First-principles data

surface decomposition of SiHBr* to SiBr* + H* on the Si termination of TaSi2(10-12); harmonic transition-state theory on rev-vdW-DF2 (remark: this method missed its lab check on barriers; the surface itself rearranges); log10 of the forward rate constant in s⁻¹ at 200 °C: 12.5; log10 of the forward rate constant in s⁻¹ at 300 °C: 12.6; log10 of the forward rate constant in s⁻¹ at 400 °C: 12.7
the reaction Mo((CH3)3CN)2(C2H5)Cl* → Mo((CH3)3CN)2(C2H4)Cl* + H* on Mo(110); harmonic transition-state theory on optB88-vdW//rev-vdW-DF2 (remark: the same calculation in rev-vdW-DF2 missed its lab check on barriers; a bond is so stretched that an adsorbate may be little more than its pieces); log10 of the forward rate constant in s⁻¹ at 200 °C: 7.4; log10 of the forward rate constant in s⁻¹ at 300 °C: 8.2; log10 of the forward rate constant in s⁻¹ at 400 °C: 8.8